Hf(NEtMe)4 adsorbed on bare MgO(100), molecularly adsorbed at 0.71 per nm² | r2SCAN+rVV10 (remark: not checked against measurements) | adsorption energy (negative if bound) -1.77 eV